* H2InCl5 (space group P1): SevenNet-l3i5+D3(BJ) (machine-learned potential) bulk modulus B 6 GPa